Computed values

orthorhombic Mn2Cu2Al3 (Cmmm)
functional: r2SCAN meta-GGA
states at the Fermi level per eV per atom of its element (Mn 3d): 0.59
states at the Fermi level per eV per atom of its element (Cu 3d): 0.074
states at the Fermi level per eV per atom of its element (Al 3p): 0.22

Sc3MoC3 (Cmcm)
functional: r2SCAN meta-GGA
states at the Fermi level per eV per atom of its element (Sc 3d): 0.67
states at the Fermi level per eV per atom of its element (Mo 4d): 0.75
states at the Fermi level per eV per atom of its element (C 2p): 0.16